Simulation summary

formula  symmetry  theory  excess enthalpy over a mechanical mixture of I4/mmm Ta$_2$Ru and I4/mmm Nb$_2$Ru [meV per atom]
TaNbRu  Fmm2, no. 42  vdW-DF3-opt2  -2.399
ordered Ta$_{1.5}$Nb$_{0.5}$Ru  Amm2, no. 38  DFT (LDA)  -0.989
ordered Ta$_{0.5}$Nb$_{1.5}$Ru  Amm2, no. 38  optB86b-vdW  -1.569